Computed values

| compound | case | method | magnitude of the imaginary frequency [cm-1] |
|---|---|---|---|
| first transition state in the aqueous cleavage of the In-O bond of In(OH)2(H2O)-OSi(OH)3 (a cluster model of a silicate of In) by HF | 3 further explicit waters, etchant at 1 mol/L, a path on which the metal first binds the new group; at this point: In-F forms | B3LYP-D4/C-PCM | 99 |